Calculated properties

CaNi2Ga2(100) surface (space group I4/mmm, tetragonal), 6.1-Å-thick slab by r²SCAN → mean nearest-neighbour distance 2.489 Å, film thickness t from the outermost nuclear positions 4.056 Å, closest atom–atom distance 2.304 Å
Co3CuAl4(110) surface (space group P2/m, monoclinic), 9.2-Å-thick slab by r²SCAN → mean nearest-neighbour distance 2.385 Å, film thickness t from the outermost nuclear positions 8.441 Å, closest atom–atom distance 2.272 Å